Q: What does HISS give for Cu_In-H complex near the a-HfO2/a-In2O3 interface (3.2 Å into the a-In2O3 from interface 1) (remark: one site in one model; includes a wider rearrangement of the stack; involves a charge at which the stack's own anions bond to each other; its depth differs with its charge; not checked against measurements)?
A: The transition level above valence band of amorphous In2O3 (+4/+3) is 1.16 eV, the transition level above valence band of amorphous In2O3 (+3/+1) is 1.81 eV and the transition level above valence band of amorphous In2O3 (+3/0) is 1.70 eV.